Computed values

With PET-MAD (a learned potential, unrelaxed), we obtain for B for Si in plane 1 (site 1, with 4 Si as neighbours) at a contact of amorphous Zr0.50Si0.50 on Si, sample 3 an E_seg relative to the bulk of -0.00342 eV.

Calculations on Al_Si on the film side of the a-Ti₀.₆₂Si₀.₃₈/Si contact (sample 2, site 6, coordinated by 9 Ti) with HSE06 with spin–orbit coupling yield an E_seg relative to the bulk of -0.399 eV and an electron Schottky barrier shift ΔφBn of 0.027 eV.

With r²SCAN (VASP, relaxed, force limit: 0.01, k points: 4, spin orbit: False), we obtain for Sn for Si in the film (site 1, with 4 Si as neighbours) at a contact of amorphous Ti0.33Si0.67 on Si, sample 3 an E_seg relative to the bulk of -0.326 eV, an electron Schottky barrier shift ΔφBn of 0.0309 eV and a volume expansion caused by the dopant of 8.70 Å3.

With PET-MAD (a learned potential, unrelaxed), we obtain for a-Ti₀.₅₀(Si,Ge)0.50/Si₀.₅Ge₀.₅ contact sample 19 with S incorporated on Ge site 4 (layer 1, neighbouring atoms: 2 Ti, 2 Ge, 1 Si) an E_seg relative to the bulk of -1.66 eV.

Calculations on P for Ge in plane 3 (site 4, with 3 Ge and 1 Si as neighbours) at a contact of amorphous Ti0.50(Si,Ge)0.50 on Si0.5Ge0.5, sample 4 with HSE06 with spin–orbit coupling yield an E_seg relative to the bulk of -0.494 eV and an electron Schottky barrier shift ΔφBn of -0.390 eV.

With HSE06 with spin–orbit coupling, we obtain for Se for Ge in plane 5 (site 3, with 1 Ge and 3 Si as neighbours) at a contact of amorphous Ti0.33(Si,Ge)0.67 on Si0.5Ge0.5, sample 4 an E_seg relative to the bulk of -0.343 eV and an electron Schottky barrier shift ΔφBn of -0.553 eV.

With PET-MAD (a learned potential, unrelaxed), we obtain for Se for Si in plane 1 (site 1, with 4 Si as neighbours) at a contact of amorphous Pt0.50Si0.50 on Si, sample 1 an E_seg relative to the bulk of -0.865 eV.

With r²SCAN (VASP, relaxed, k points: 6, spin orbit: False), we obtain for substitutional In on Si site 2 (2 Ge and 2 Si neighbors) in layer 3 of the a-Ti₀.₅₀(Si,Ge)0.50/Si₀.₅Ge₀.₅ interface (sample 9) an E_seg relative to the bulk of -0.667 eV, an electron Schottky barrier shift ΔφBn of 0.463 eV and a volume expansion caused by the dopant of 4.55 Å3.

Calculations on As for Si in plane 5 (site 1, with 4 Si as neighbours) at a contact of amorphous Ti0.50Si0.50 on Si, wide sample 1 with r²SCAN (VASP, relaxed, k points: 3) yield an E_seg relative to the bulk of -0.28 eV, an electron Schottky barrier shift ΔφBn of -0.356 eV and a volume expansion caused by the dopant of 0.201 Å3.

Calculations on silicon contacted by amorphous Ti₀.₃₃Si₀.₆₇ (sample 4) with P in place of Si at site 1 of plane 3 (4 neighboring Si atoms) with PET-MAD (a learned potential, unrelaxed) yield an E_seg relative to the bulk of -0.267 eV.

With r²SCAN (VASP, relaxed, spin orbit: False), we obtain for the Al_Si defect coordinated to 1 Hf and 4 Si at site 1 in plane 2 of Si/a-Hf₀.₅₀Si₀.₅₀ junction sample 2 an E_seg relative to the bulk of -1.17 eV, an electron Schottky barrier shift ΔφBn of -0.0494 eV and a volume expansion caused by the dopant of 1.04 Å3.

Calculations on B for Ge in plane 3 (site 5, with 2 Ge and 2 Si as neighbours) at a contact of amorphous Ti0.50(Si,Ge)0.50 on Si0.5Ge0.5, wide sample 7 with HSE06 with spin–orbit coupling yield an E_seg relative to the bulk of -0.544 eV and an electron Schottky barrier shift ΔφBn of 0.252 eV.

With r²SCAN (our DFT code, unrelaxed), we obtain for Sn for Si in plane 1 (site 1, with 3 Ti, 2 Ge and 1 Si as neighbours) at a contact of amorphous Ti0.62(Si,Ge)0.38 on Si0.5Ge0.5, sample 3 an E_seg relative to the bulk of -0.305 eV and an electron Schottky barrier shift ΔφBn of -0.0142 eV.

Calculations on As for Si in plane 3 (site 3, with 4 Si as neighbours) at a contact of amorphous Y0.33Si0.67 on Si, sample 4 with r²SCAN (VASP, relaxed) yield an E_seg relative to the bulk of -0.429 eV, an electron Schottky barrier shift ΔφBn of -0.644 eV and a volume expansion caused by the dopant of 5.58 Å3.

Calculations on substitutional Sb on Si site 12 (5 Ti, 1 Ge and 1 Si neighbors) in the amorphous Ti₀.₃₃(Si,Ge)0.67 contact layer on Si₀.₅Ge₀.₅ (sample 1) with PET-MAD (a learned potential, unrelaxed) yield an E_seg relative to the bulk of -0.96 eV.

Calculations on S for Ge in the film (site 7, with 4 Ti and 1 Ge as neighbours) at a contact of amorphous Ti0.50Ge0.50 on Ge, sample 2 with r²SCAN (VASP, relaxed, force limit: 0.01) yield an E_seg relative to the bulk of -3.20 eV, an electron Schottky barrier shift ΔφBn of -0.00422 eV and a volume expansion caused by the dopant of -0.880 Å3.

Calculations on silicon contacted by amorphous Ti₀.₅₀Si₀.₅₀ (sample 22) with Ga in place of Si at site 2 of plane 3 (4 neighboring Si atoms) with HSE06 with spin–orbit coupling yield an E_seg relative to the bulk of -0.597 eV and an electron Schottky barrier shift ΔφBn of 0.595 eV.

Calculations on In for Si in the film (site 4, with 6 Ti and 2 Si as neighbours) at a contact of amorphous Ti0.50Si0.50 on Si, sample 15 with PET-MAD (a learned potential, unrelaxed) yield an E_seg relative to the bulk of -0.728 eV.

Calculations on S for Si in the film (site 15, with 6 Ti and 2 Si as neighbours) at a contact of amorphous Ti0.50Si0.50 on Si, wide sample 8 with PET-MAD (a learned potential, unrelaxed) yield an E_seg relative to the bulk of -0.808 eV.

Calculations on the Sb impurity occupying Si site 1 in the amorphous Ti₀.₅₀Si₀.₅₀ contact film on Si (sample 11, neighbouring atoms: 6 Ti and 2 Si) with PET-MAD (a learned potential, unrelaxed) yield an E_seg relative to the bulk of 0.349 eV.

With HSE06 with spin–orbit coupling, we obtain for the boron impurity in a cavity of the amorphous Ti₀.₅₀Si₀.₅₀ overlayer at its contact with the silicon substrate (site 2, neighbouring 1 Ti and 2 Si, sample 4) an E_seg relative to the bulk of -1.02 eV and an electron Schottky barrier shift ΔφBn of 0.309 eV.

Calculations on the selenium impurity in a cavity of the amorphous Ti₀.₅₀Si₀.₅₀ overlayer at its contact with the silicon substrate (site 1, neighbouring 4 Ti and 5 Si, sample 14) with r²SCAN (VASP, relaxed) yield an E_seg relative to the bulk of -0.354 eV, an electron Schottky barrier shift ΔφBn of 0.126 eV and a volume expansion caused by the dopant of 20.7 Å3.

With HSE06 with spin–orbit coupling, we obtain for a-Ti₀.₃₃(Si,Ge)0.67/Si₀.₅Ge₀.₅ contact sample 4 with Ga incorporated on Ge site 4 (layer 1, neighbouring atoms: 2 Ti, 1 Ge, 2 Si) an E_seg relative to the bulk of -0.539 eV and an electron Schottky barrier shift ΔφBn of 0.117 eV.

With PET-MAD (a learned potential, unrelaxed), we obtain for interstitial Al in the amorphous film of an a-Ti₀.₅₀Ge₀.₅₀/Ge contact (site 1, coordinated by 3 Ge, sample 4) an E_seg relative to the bulk of 1.32 eV.

Calculations on sample 5 of the junction between amorphous Ti₀.₅₀(Si,Ge)0.50 and the underlying Si₀.₅Ge₀.₅ with one As atom in an interstice of the film (site 2, coordination shell of 2 Ti, 2 Ge and 3 Si) with HSE06 with spin–orbit coupling yield an E_seg relative to the bulk of -1.43 eV and an electron Schottky barrier shift ΔφBn of 0.0674 eV.

Calculations on P for Si in plane 2 (site 4, with 4 Si as neighbours) at a contact of amorphous Pt0.50Si0.50 on Si, sample 2 with r²SCAN (VASP, relaxed) yield an E_seg relative to the bulk of -0.916 eV, an electron Schottky barrier shift ΔφBn of -0.413 eV and a volume expansion caused by the dopant of 0.183 Å3.

Calculations on substitutional As on Si site 2 (3 Ge and 1 Si neighbors) in layer 5 of the a-Ni₀.₅₀(Si,Ge)0.50/Si₀.₅Ge₀.₅ interface (sample 4) with HSE06 with spin–orbit coupling yield an E_seg relative to the bulk of -0.726 eV and an electron Schottky barrier shift ΔφBn of -1.07 eV.

With HSE06 with spin–orbit coupling, we obtain for Sn for Ge in the film (site 1, with 4 Ni and 2 Si as neighbours) at a contact of amorphous Ni0.50(Si,Ge)0.50 on Si0.5Ge0.5, sample 2 an E_seg relative to the bulk of -0.0563 eV and an electron Schottky barrier shift ΔφBn of 0.0315 eV.

With r²SCAN (VASP, unrelaxed), we obtain for the gallium impurity in a cavity of the amorphous Ti₀.₅₀Ge₀.₅₀ overlayer at its contact with the germanium substrate (site 1, neighbouring 3 Ti and 5 Ge, sample 1) an E_seg relative to the bulk of 0.381 eV and an electron Schottky barrier shift ΔφBn of -0.109 eV.

With r²SCAN (VASP, relaxed, spin orbit: False), we obtain for substitutional In on Si site 1 (2 Ge and 2 Si neighbors) in layer 5 of the a-Ni₀.₅₀(Si,Ge)0.50/Si₀.₅Ge₀.₅ interface (sample 3) an E_seg relative to the bulk of -0.0881 eV, an electron Schottky barrier shift ΔφBn of 0.478 eV and a volume expansion caused by the dopant of 7.06 Å3.

With PET-MAD (a learned potential, unrelaxed), we obtain for the aluminum impurity in a cavity of the amorphous Mo₀.₃₃Si₀.₆₇ overlayer at its contact with the silicon substrate (site 2, neighbouring 1 Mo and 5 Si, sample 3) an E_seg relative to the bulk of 0.102 eV.

Calculations on the carbon impurity in a cavity of the amorphous Ti₀.₅₀Si₀.₅₀ overlayer at its contact with the silicon substrate (site 3, neighbouring 1 Ti and 4 Si, sample 2) with HSE06 with spin–orbit coupling yield an E_seg relative to the bulk of -0.395 eV and an electron Schottky barrier shift ΔφBn of 0.0696 eV.